Simulation summary

Calculations on VPt3Zn2 (No. 123) ((001) plane strained biaxially by +1.6%, remaining dimensions unchanged) with OFR2 yield a density of states within about 0.2 eV of the Fermi level of 0.560 states/eV per atom.